Compound & Symmetry & Functional & Hyperbolic window width [eV] & Mean imaginary part of the interband dielectric function from 800 to 2500 nm \\
\hline
CaIr2Zn9 & I41/amd & DFT-r2SCAN & 0.00 & 51 \\
Ca2 Ir3 Ni1 Sb4 & P$\bar{4}$m2 & DFT-r2SCAN & 0.00 & 35 \\
Au2 Y1 Zn1 & Pnma & DFT-r2SCAN & 0.00 & 40 \\
MoSi2-type Ti$_2$Pd & - & DFT-r2SCAN & 0.00 & 38 \\
In1 Pt1 Rh1 Zn1 & Pmmm & DFT-r2SCAN & 0.00 & 34 \\
Al5 Ir1 Pd1 Sr1 & Imm2 & DFT-r2SCAN & 0.00 & 37 \\
Au7 Ca2 Ga1 & P$\bar{4}$m2 & DFT-r2SCAN & 0.00 & 44 \\
Sc4RuRh3 & Pmmm & DFT-r2SCAN & 0.00 & 42 \\
Al3 Au1 Mg2 & P6$_3$/mmc & DFT-r2SCAN & 0.00 & 62 \\
Cu4 Zn5 Zr1 & P4/mmm & DFT-r2SCAN & 0.00 & 44 \\
As2 Pd6 Zn1 & C2/m & DFT-r2SCAN & 0.00 & 48 \\
Ca1 La1 P2 Pd5 & P4/mmm & DFT-r2SCAN & 0.00 & 36 \\
Ca3 La1 Rh8 & R3m & DFT-r2SCAN & 0.00 & 51 \\
ordered HfGa$_{0.5}$Al$_{2.5}$ & Pbam & DFT-r2SCAN & 0.00 & 30 \\
Mg4CdIn3 & P4/mmm & DFT-r2SCAN & 0.00 & 23 \\
Cu4 Ge1 Zn2 & Cmmm & DFT-r2SCAN & 0.00 & 45 \\